Computed values

Compound; Space group; Functional; G-modulus [GPa]; Young's modulus E [GPa]; Poisson's ratio ν; Calculated density [g/cm3]; Bulk modulus [GPa]; Universal anisotropy index A^U
YCoAl11; #12; r²SCAN; 43.5; 114; 0.31; 3.49; 95.8; 0.47